Computed values

Q: What does r²SCAN-D4//PBE0-D3(BJ) give for the gas-phase reaction AlCl3(AsH3) → AlCl3 + AsH3 (remark: this method missed its lab check)?
A: The bond dissociation enthalpy at 298 K is 61.5 kJ/mol.

Q: What does ωB97M(2)//PBE0-D3(BJ) give for the gas-phase reaction In(OEt) → In + OEt (remark: not checked against measurements; spin-orbit coupling is treated only roughly)?
A: The bond dissociation enthalpy at 298 K is 337.3 kJ/mol.